First-principles data

Within r²SCAN, LiCa₂NF₂ (space group Immm, No. 71) is found to have a quadrupole resonance frequency of ⁷Li of 0.336 MHz and a quadrupole coupling of ⁷Li of 0.671 MHz.
Within r²SCAN, Li3LaMoN4 (space group I222) is found to have a quadrupole resonance frequency of ⁷Li of 0.162 MHz and a quadrupole coupling of ⁷Li of 0.305 MHz.
LiSr₄N₂F₃ (space group C2/m, No. 12) was studied in r²SCAN, where its quadrupole resonance frequency of ⁷Li equals 0.366 MHz and its quadrupole coupling of ⁷Li equals 0.732 MHz.